Calculated properties

| formula | space group | case | method | remark | result |
|---|---|---|---|---|---|
| monoclinic (P21/c) ZrO2 with Gd on 12.5% of the cation sites, Si on 6.25% of the cation sites and compensating vacancies on 3.12% of the O sites | - | stress-free, one quasi-random Zr26Gd4Si2O62 cell | DFT-PBEsol | - | mean static dielectric constant at fixed strain 20.4; smallest principal value of εr^S (static) 17.9; intermediate principal component of the static permittivity tensor (clamped) 20.4; ε_max^S (static, largest principal value) 22.8 |
| AlCl3 adsorbate on the clean (0001) surface of ruthenium | - | not dissociated, surface concentration 0.99E14 cm-2 | rev-vdW-DF2 | the same calculation in r2SCAN+rVV10 missed its lab check; at best metastable, as a reacted form is lower in r2SCAN+rVV10 | adsorption energy relative to ½ Al2Cl6 -1.71 eV |
| gas-phase reaction PPhCl2 → PCl2 + Ph | - | - | a collision-limit estimate on r2SCAN-D4//PBE0-D3(BJ) | not checked against measurements | log10 k∞ (s⁻¹), upper bound, 200 °C -14.1; log10 k∞ (s⁻¹), upper bound, 300 °C -8.3; log10 k∞ (s⁻¹), upper bound, 400 °C -4.2 |
| near-interfacial V_O in an amorphous Al2O3/SiO2 bilayer, both layers amorphous | - | at a depth of 4.4 Å in amorphous Al2O3 from interface 1, 3-fold coordinated by Al | DFT-r2SCAN | one site in one model; the same calculation in HSE06 missed its lab check | disproportionation energy U_eff for 2 D^q → D^(q+1) + D^(q−1), q = -1 -0.10 eV |
| underdense amorphous InGaZnO4 of density 4.75 g/cm³ | - | O atom (bonded to 1 In, 1 Ga and 2 Zn; 2.98 Å from the defect) at an O vacancy holding one H (charge +1; as H on metal; the missing O was bonded to 1 In, 1 Ga and 2 Zn; nearest metals Zn at 1.7 Å, Zn at 1.9 Å, Ga at 2.2 Å, In at 2.5 Å and Zn at 3.1 Å) | LAK on r2SCAN geometries | such values missed their lab check; a learned potential made the glass | oxygen-17 quadrupolar coupling C_Q 2.90 MHz |
| F-exchanged Si(100)-(2×1):Cl (one Cl per dimer atom) with 6.8 Cl per nm² converted to F | - | reaction Cl(surface) + HF(g) → F(surface) + HCl(g), 1.18 nm² surface cell | rev-vdW-DF2//r2SCAN+rVV10 | r2SCAN+rVV10 missed its lab check on metals | average ΔE of reaction over the coverage range from zero to the present coverage -0.13 eV; average ΔE of reaction over the coverage range from 5.1 per nm² to the present coverage -0.12 eV |
| amorphous In-Ga-Zn-O (In:Ga:Zn = 1:3:2) | - | Ga atom (bonded to 4 O; 3.05 Å from the defect) at interstitial H (charge -1; as a hydroxyl; nearest metals Ga at 2.4 Å, In at 2.7 Å, In at 2.8 Å, Ga at 3.1 Å and Zn at 3.4 Å) | DFT-r2SCAN | not checked against measurements; a learned potential made the glass; metals trap two of the electrons, and in HSE06 such forms are almost never as stable as charge +1; without the cell's charged background, about 0.2 eV higher per unit of positive charge; with the core hole its sign may differ | initial-state contribution to the Ga 1s binding energy shift from the average over Ga atoms in the defect-free film -0.18 eV; initial-state gallium 1s core-electron binding energy minus that of the same atom without the defect 0.21 eV |
| the reaction SiH2I2* → SiH2I* + I* on Si-terminated C54-TiSi2(111) | - | - | RPBE//rev-vdW-DF2 | a pose with a barely broken bond is lower; it probably has a faster way to split; the reactant is unbound in this method, so this means little | energy barrier for the surface reaction from the adsorbed initial state 0.25 eV |
| tungsten | #229 | S solute substituting for W at the screw dislocation with Burgers vector 1/2⟨111⟩, Burgers vector b = 1/2⟨111⟩, ξ = ⟨111⟩, linear defect density of 1 per 8.2 Å | RPBE on PBEsol geometries | the same calculation in r2SCAN missed its lab check | defect–dislocation binding energy, positive for attraction 1.12 eV |
| anatase TiO2 with 2 Ti replaced by Zr in a supercell of 8 formula units | - | single SQS, zero stress, space group P-1 | r2SCAN+rVV10 | not checked against measurements | length of the shortest cell axis 3.829 Å; second-longest lattice constant 3.831 Å; largest lattice constant 9.861 Å; volume per formula unit 36.16 Å^3; greatest distance of any atom from its ideal site 0.16 Å |
| aluminum | #225 | Ag_Al at the (111) intrinsic stacking fault | r2SCAN (VASP) | not checked against measurements | segregation energy at the site closest to the fault plane (negative = bound) 0.012 eV; E_seg at the most stable site near the fault, negative for binding -0.014 eV |
| cuprite (dicopper oxide) | - | substitutional Sb on the Cu site (Sb(Cu)), μi = μi(pure element) for every species | r2SCAN with HSE06 band edges | not converged with the cell's size; not checked against measurements | ΔHf (EF = E_VBM + Eg/2) 1.21 eV; thermodynamically stable charge state at EF = E_VBM + Eg/2 1 e |
| methylated amorphous SiO2 with 2.8 × 10¹⁴ Si-CH3/cm² and 1.4 × 10¹⁴ OH/cm² (SiOCH model) | - | reaction Ru(tmm)(CO)3 → Ru(tmm)(CO)2* + CO (Ru(tmm)(CO)3 = tricarbonyl(trimethylenemethane)ruthenium) at a full inhibitor layer of butyltrihydroxysilane (bound by Si(nBu)(OH)3 → SiC4H11O3* + H*; 2.8 per nm²), less one molecule per cell,, 1.45 nm² supercell | optB88-vdW//r2SCAN+rVV10 | not checked against measurements; one patch of a glass that a learned potential made; the slab may have a lower form | reaction energy with the products still adsorbed, referenced to the separated reactants 0.77 eV; reaction energy to the fully separated products, referenced to the separated reactants 1.07 eV |
| neutral Si–N hydrolysis of Si(OH)3-NH2 (Si3N4 cluster model) in water | - | +4 explicit H2O, pure H2O, associative | LC-ωPBE-D3(BJ)/SMD//B3LYP-D4 | this method missed its lab check; in ωB97M-V/SMD it lies below a neighboring minimum, so is no barrier from that side | G(TS2, 2 H transfers) − G(separated reactants) at 25 °C 41.0 kJ/mol |
| a-InGaO (In:Ga = 3:1) | - | O atom (bonded to 3 In; 3.01 Å from the defect) at interstitial H (charge +1; as a hydroxyl; nearest metals In at 2.5 Å, In at 2.6 Å, In at 2.8 Å, In at 2.9 Å and In at 2.9 Å) | LAK on r2SCAN geometries | such values missed their lab check; a learned potential made the glass | oxygen-17 quadrupolar coupling C_Q 4.83 MHz |
| 4H-SiC(0001), with one H on each top Si atom | - | tetrakis(dimethylamido)hafnium adsorbed, 0.98 nm² cell, gas at 10 Pa | transition-state theory on optB88-vdW//r2SCAN+rVV10 | not checked against measurements; on the hexagonally stacked one of this polytype's two terraces | log10 of the equilibrium site occupancy (fraction of sites) by the intact molecule at 250 °C, neglecting reactions -8.0 |
| an adlayer of CH3O on Mo/Si-terminated tetragonal MoSi2(110) | - | 1.25 nm² cell | rev-vdW-DF2 | the surface itself rearranges; may be far too high, as forms that rebuild the surface were set aside | WF at 12.0 per nm² 2.74 eV; average net Bader charge on each adsorbate at 12.0 nm^-2 -0.78 e |
| Sc-O bond breaking by HF(aq) plus H3O⁺(aq) in Sc2O3 modeled as a Sc(OH)2(H2O)-OSc(OH)2(H2O) cluster | - | etchant conc. 1 M, its parts pre-associated, 3 added explicit waters, alternate to the lowest path located, metal takes up the entering group first | ωB97M-V/SMD//B3LYP-D4 | this method missed its lab check; the metal has fewer neighbors than in many solids, so may react far more easily than its film; the metal may hold too few waters; ωB97M-V's barriers on metals are below measured ones; forms with a further bridge, which can be much lower, were left out | Gibbs energy of activation at 25 °C taken as the largest increase from the reactants or any preceding minimum 61.1 kJ/mol |
| amorphous SiOₓ with x = 1.75 (modelled as Si40O70) | - | one H2O molecule, at one cell's lowest site, centred 2.5 Å from the nearest atom of the undisturbed glass, closest contact H to O 1.88 Å | PBE0-D3(BJ) on r2SCAN+rVV10 geometries | not checked against measurements; the glass is a bond-switching model | solution energy E_sol (gas-phase reference, negative = bound) -0.49 eV |
| aqueous In-P scission with HF2⁻ as the etching species (In(OH)2(H2O)-PH2 cluster for InP) | - | pathway with the entering group first bound to the metal, at 1 M etchant with 3 more explicit waters | LC-ωPBE-D3(BJ)/SMD//B3LYP-D4 | this method missed its lab check; the metal has fewer neighbors than in many solids, so may react far more easily than its film; the metal may hold too few waters; ωB97M-V's barriers on metals are below measured ones | Gibbs free energy of activation ΔG‡ at 25 °C for the greatest climb from the reactants or any previously reached minimum (whether or not on the path) 62.5 kJ/mol; log10 of the Eyring rate constant per bond (s⁻¹) at 25 °C and 1 M etchant 1.8 |
| the gas-phase protolysis AlCl3 + H2O2 → Al(OOH)Cl2 + HCl | - | - | collision-limit rate theory on PW6B95-D3(BJ)//ωB97X-D3(BJ) | the same calculation in ωB97M-V missed its lab check on rates; no saddle was found, and the real rate may be far lower; a second search found a slower path, over a saddle | upper-bound log₁₀[k∞(100 °C)/(cm³ molec⁻¹ s⁻¹)] -10.4; upper-bound log₁₀[k∞(200 °C)/(cm³ molec⁻¹ s⁻¹)] -10.2; upper-bound log₁₀[k∞(300 °C)/(cm³ molec⁻¹ s⁻¹)] -10.1; upper-bound log₁₀[k∞(400 °C)/(cm³ molec⁻¹ s⁻¹)] -10.0 |
| HI adsorbed on the Al-terminated Al3Ta(110) surface | - | - | rev-vdW-DF2 | this method missed its lab check; some starts fell apart, so it may be short-lived | adsorption energy E_ads (negative = bound) -0.33 eV |
| Si(OEt)4 adsorbed on amorphous Si3N4 with 4.3 NH2 and 4.3 NH per nm² | - | coverage 0.86 per nm², intact | r2SCAN+rVV10 | one small patch, and a learned potential made the glass; the surface is metastable, as it has a lower form | adsorption-induced deformation energy of the surface 0.07 eV; deformation energy of the adsorbate 0.09 eV; ΔE_int of the deformed adsorbate and slab -1.09 eV; nonlocal dispersion component of E_ads -0.65 eV |
| free-standing Hf0.5Zr0.5O2 slab (parent phase: polar orthorhombic Pca21, orientation: (110), cation layers: 3) | - | polarization along the c axis, alternating Hf/Zr layers, bare surfaces | HSE06 on r2SCAN+rVV10 geometries | not checked against measurements; it may have no barrier to the lower form; only metastable; the k-mesh can miss a band edge | electron affinity from the bulk band edge for the surface with the higher vacuum level 0.84 eV; EA (bulk band edge, lower-vacuum-level surface) 0.81 eV |
| single Rh adatom at a close-packed step of Mo(110) | - | - | DFT-PBEsol | - | adatom energy at the step bottom relative to the terrace -0.353 eV |
| gaseous Nb(SH)5 | - | name: pentakis(sulfanyl)niobium | ωB97X-D3(BJ) | - | Nb Hirshfeld charge 0.57 e; least positive Hirshfeld charge on one sulfanyl ligand -0.16 e; most positive Hirshfeld charge on one sulfanyl ligand -0.06 e |
| the second intermediate in the aqueous cleavage of the Ti-O bond of Ti(OH)3-OTi(OH)3 (a cluster model of TiO2) by HF with H3O⁺ | - | 3 further explicit waters, etchant at 1 mol/L, its parts already together, a path on which the metal first binds the new group; at this point: with the bond whole and a new group other than water on the metal | ωB97M-V/SMD//B3LYP-D4 | - | WBI(Ti–O_leaving) 0.32; charge of the central Ti in Knizia's intrinsic atomic orbital scheme 1.51 e; leaving-oxygen IAO charge -0.77 e; Wiberg bond order of the new Ti–F bond 0.74 |
| amorphous In-Ga-Zn-O (In:Ga:Zn = 2:1:2) | - | Ga atom (neighbours O at 1.85, 1.86, 1.89 and 1.89 Å; nearest metal In at 3.02 Å; 2.02 Å from the defect) at an O vacancy (charge +1; the missing O was bonded to 1 In and 2 Ga; nearest metals Ga at 1.6 Å, Ga at 2.0 Å, In at 2.5 Å, Zn at 3.4 Å and Zn at 3.5 Å) | DFT-r2SCAN | not checked against measurements; a learned potential made the glass; the structure isn't a minimum in HSE06; it may ionize in a larger cell; this method's Ga and In couplings were 30 to 70% too small in two measured radicals; the isotropic part lacks core polarization; this form is never the stable one in HSE06 | ⁶⁹Ga Fermi-contact hyperfine constant -12.0 MHz; principal value of A(⁶⁹Ga) with the smallest magnitude -3.8 MHz; principal ⁶⁹Ga HFCC (middle in magnitude) -15.9 MHz; largest-magnitude principal value of the ⁶⁹Ga hyperfine tensor -16.4 MHz |
| extra cobalt atom in organosilicate glass (SiCOH) in which every Si bears one methyl group | - | ensemble mean over amorphous models, lowest-energy site in each | PBEsol on r2SCAN geometries | not checked against measurements; the glass is a bond-switching model; this method may prefer other sites | donor level (+1/0) above Ev 3.17 eV; acceptor ionization energy (0/−1) 4.33 eV |
| gaseous GeCl2I | - | name: dichloroiodogermyl radical | ωB97M-V without VV10//ωB97X-D3(BJ) | not checked against measurements | rotationally averaged electronic polarisability in the static limit 14.6 Å^3 |
| monoclinic (P21/c) ZrO2 with Y on 12.5% of the cation sites and Mo on 6.25% of the cation sites | - | stress-free, one quasi-random Zr26Y4Mo2O64 cell | DFT-HSE06 | not checked against measurements | shortest axis of the pseudocubic unit cell 5.176 Å; intermediate pseudocubic lattice constant 5.210 Å; maximum pseudocubic lattice parameter 5.361 Å |
| Cs1 Cu4 Se3 | #123 | crystal structure from r2SCAN | r2SCAN+SOC | - | areal ballistic conductance for transport normal to the (001) plane 0.0709 ×10¹⁵ S/m²; areal ballistic conductance for transport normal to the (100) plane 0.273 ×10¹⁵ S/m²; areal ballistic conductance for transport normal to the (110) plane 0.258 ×10¹⁵ S/m²; areal ballistic conductance for transport normal to the (101) plane 0.260 ×10¹⁵ S/m²; areal ballistic conductance for transport normal to the (111) plane 0.252 ×10¹⁵ S/m² |